HfZrO4 (#7), oxygen-site nitrogen paired with hafnium-site tantalum (N_O–Ta_Hf), polar orthorhombic phase, alternating Hf and Zr (001) planes, +2 charge state, 3-fold coordinated O site, C1 symmetry
functional: HSE06 at r2SCAN's lattice
N–O bond length at the defect: 1.503 Å

cubic In2O3, indium-site gallium paired with oxygen-site nitrogen (Ga_In–N_O), defect charge +3, C1 point symmetry
functional: HSE06 at r2SCAN's lattice
N–O bond length at the defect: 1.236 Å